DFT results

pristine Pt(111), S atom (bonded to H and C, and to Pt of the surface) of intact adsorbed EtSH, adsorbed at a surface density of 0.94 × 10¹⁴ per cm² / RPBE ΔSCF on r2SCAN+rVV10 geometries (remark: its lab check passed, but had no case like this) / E_B(S 2p3/2) (E_F = 0, calibrated to one experimental line): 163.49 eV
(001) silicon with a nitrided SiO₂ dielectric, added S atom (bonded to 2 Si at 2.12 to 2.16 Å with an angle of 110°; 0.4 Å into the Si from the interface) at a regular Si-Si bond with added S (charge 0; 0.9 Å into the Si from the interface) in a stack / PBEsol ΔSCF on HSE06 geometries (remark: atoms' shifts narrowly missed their lab check; one small model of the interface) / S 2p3/2 peak position in binding energy (zero at the Si VBM, one-point experimental calibration): 161.61 eV
amorphous Ta2O5 with 4.7 OH per nm², S atom (bonded to H and C, and to Ta of the surface) of intact adsorbed EtSH, coverage 0.79 per nm² / r2SCAN ΔSCF on r2SCAN+rVV10 geometries (remark: its lab check passed, but had no case like this; one small patch, and a learned potential made the glass; the surface is metastable, as it has a lower form) / S 2p3/2 core ionization energy (relative to the vacuum level of the surface with no adsorbate, calibrated using one experimental peak): 168.51 eV
amorphous Al₂O₃ on an amorphous InGaZnO₄ substrate, added S atom (bonded to 3 Al at 2.16 to 2.29 Å; 5.3 Å into the amorphous Al2O3 from the interface) at an O vacancy with added S (charge 0; 5.3 Å into the amorphous Al2O3 from the interface) in a stack / r2SCAN ΔSCF on HSE06 geometries (remark: atoms' shifts narrowly missed their lab check; one small model of the interface) / core-level S 2p3/2 binding energy (on a scale that puts the mean O 1s line of the amorphous Al2O3 at 531 eV, calibrated to one measured line of each element): 161.33 eV